Simulation summary

[r2SCAN+rVV10] alpha-molybdenum(IV) telluride, substitutional Er on the Mo site (ErMo): Q_Bader(Er), q = 0 = 1.53 e, Q_Bader(Er), q = -1 = 1.52 e, Q_Bader(Er), q = -2 = 1.49 e, Q_Bader(Er), q = -3 = 1.47 e
[r²SCAN] cubic BAs, Er on B's site: Q_Bader(Er), q = +2 = 1.56 e, Q_Bader(Er), q = +1 = 1.55 e, Q_Bader(Er), q = 0 = 1.41 e